First-principles data

Task: estimate the optB88-vdW//r2SCAN+rVV10 result for the reaction AlMe2(OiPr) → AlMe(OiPr)* + Me* (AlMe2(OiPr) = isopropoxodimethylaluminium) at a full inhibitor layer of (dimethylamino)trimethylsilane (bound by SiMe3(NMe2) → SiC5H14N* + ½ H2; 1.9 per nm²), less one molecule per cell, on bare ruthenium(0001) (surface cell area 1.57 nm²) (remark: not checked against measurements; an unconfirmed saddle).
Answer: transition-state energy (relative to the separated reactants) -2.21 eV

Task: estimate the ωB97M-V//ωB97X-D3(BJ) result for MnO2⁺ → O⁺ + MnO in the gas phase (remark: not checked against measurements; the double hybrid and the other functionals disagree; a ground state's spin is unsure).
Answer: dissociation energy at 0 K 7.36 eV